Within ωB97M-V/SMD//B3LYP-D4, the third TS in the aqueous-phase cleavage of the Si-N bond of Si(CH<sub>3</sub>)(NH<sub>2</sub>)<sub>2</sub>-NHSiH<sub>3</sub> (a cluster model of SiCN) by HF<sub>2</sub>⁻ anion with NH<sub>4</sub>⁺ cation (3 further explicit waters, etchant at 1 mol/L, its parts already together, associative path; at this point: Si-F forms) is found to have a bond order (Wiberg) of the Si–N linkage to the departing fragment of 0.75, an IAO charge on the central Si atom of 1.72 e, a leaving-nitrogen IAO charge of -1.20 e and a Wiberg bond order of the Si–F bond being formed of 0.09.
the second transition state of Si-N bond rupture in Si(CH<sub>3</sub>)<sub>3</sub>-NHSiH<sub>3</sub>, modelling SiCN, by OH⁻(aq) with N(CH<sub>3</sub>)<sub>4</sub>⁺(aq) (3 further explicit waters, etchant at 1 mol/L, its parts already together, associative path; at this point: Si-N breaks and H transfer) was studied in ωB97M-V/SMD//B3LYP-D4, where its bond order (Wiberg) of the Si–N linkage to the departing fragment equals 0.36, its IAO charge on the central Si atom equals 1.48 e and its leaving-nitrogen IAO charge equals -1.07 e.
Within ωB97M-V/SMD//B3LYP-D4, the second transition state in the aqueous cleavage of the Si-N bond of Si(OH)3-NHSiH3 (a cluster model of silicon nitride) by OH⁻ (6 further explicit waters, etchant at 1 mol/L, associative path; at this point: 2 H transfers) is found to have a bond order (Wiberg) of the Si–N linkage to the departing fragment of 0.50, an IAO charge on the central Si atom of 1.82 e and a leaving-nitrogen IAO charge of -1.05 e.
the third transition state in the aqueous cleavage of the Si-N bond of SiF3-N(CH3)SiH3 (a cluster model of SiCN) by HF (3 further explicit waters, etchant at 1 mol/L, associative path; at this point: Si-O forms) was studied in ωB97M-V/SMD//B3LYP-D4, where its bond order (Wiberg) of the Si–N linkage to the departing fragment equals 0.48, its IAO charge on the central Si atom equals 2.03 e, its leaving-nitrogen IAO charge equals -0.80 e and its Wiberg bond order of the Si–O bond being formed equals 0.05.
the first transition state in the aqueous cleavage of the Si-N bond of Si(OH)3-NHSiH3 (a cluster model of silicon nitride) by H3PO4 (1 further explicit water, etchant at 1 mol/L, associative path; at this point: Si-O forms) was studied in ωB97M-V/SMD//B3LYP-D4, where its bond order (Wiberg) of the Si–N linkage to the departing fragment equals 0.54, its IAO charge on the central Si atom equals 1.90 e, its leaving-nitrogen IAO charge equals -0.94 e and its Wiberg bond order of the Si–O bond being formed equals 0.10.
the fifth intermediate in the aqueous cleavage of the Si-N bond of Si(NH2)2(OH)-N(SiH3)2 (a cluster model of silicon nitride) by HF2⁻ with NH4⁺ (3 further explicit waters, etchant at 1 mol/L, its parts already together, associative path; at this point: adduct) was studied in ωB97M-V/SMD//B3LYP-D4, where its bond order (Wiberg) of the Si–N linkage to the departing fragment equals 0.41, its IAO charge on the central Si atom equals 1.82 e and its leaving-nitrogen IAO charge equals -1.10 e.
Within ωB97M-V/SMD//B3LYP-D4, the first intermediate in the aqueous cleavage of the Si-N bond of SiF2-NH in the ring SiF2NH(SiH2NH)3 (a cluster model of silicon nitride) by F⁻ (3 further explicit waters, etchant at 1 mol/L, associative path; at this point: adduct) is found to have a bond order (Wiberg) of the Si–N linkage to the departing fragment of 0.71, an IAO charge on the central Si atom of 1.86 e, a leaving-nitrogen IAO charge of -1.19 e and a Wiberg bond index of the newly formed Si–O bond of 0.70.
the first transition state in the aqueous cleavage of the Si-N bond of Si(NH2)2(OH)-NH2 (a cluster model of silicon nitride) by OH⁻ with N(CH3)4⁺ (3 further explicit waters, etchant at 1 mol/L, its parts already together, associative path; at this point: Si-O forms and H transfer) was studied in ωB97M-V/SMD//B3LYP-D4, where its bond order (Wiberg) of the Si–N linkage to the departing fragment equals 0.72, its IAO charge on the central Si atom equals 1.76 e, its leaving-nitrogen IAO charge equals -1.00 e and its Wiberg bond order of the Si–O bond being formed equals 0.18.
Within ωB97M-V/SMD//B3LYP-D4, the first intermediate in the aqueous cleavage of the Si-N bond of Si(NHSiH3)F2-NHSiH3 (a cluster model of silicon nitride) by F⁻ with NH4⁺ (3 further explicit waters, etchant at 1 mol/L, its parts already together, associative path; at this point: adduct) is found to have a bond order (Wiberg) of the Si–N linkage to the departing fragment of 0.73, an IAO charge on the central Si atom of 1.89 e and a leaving-nitrogen IAO charge of -1.18 e.
Within ωB97M-V/SMD//B3LYP-D4, the fourth intermediate in the aqueous cleavage of the Si-N bond of Si(NH2)2(OH)-NHSiH3 (a cluster model of silicon nitride) by water (4 further explicit waters, in pure water, associative path; at this point: adduct) is found to have a bond order (Wiberg) of the Si–N linkage to the departing fragment of 0.37, an IAO charge on the central Si atom of 1.76 e and a leaving-nitrogen IAO charge of -0.94 e.
the second transition state in the aqueous cleavage of the Si-N bond of Si(NHSiH3)F2-NHSiH3 (a cluster model of silicon nitride) by water (helped by NH3) (3 further explicit waters, etchant at 1 mol/L, associative path; at this point: H transfer) was studied in ωB97M-V/SMD//B3LYP-D4, where its bond order (Wiberg) of the Si–N linkage to the departing fragment equals 0.58, its IAO charge on the central Si atom equals 1.87 e and its leaving-nitrogen IAO charge equals -1.05 e.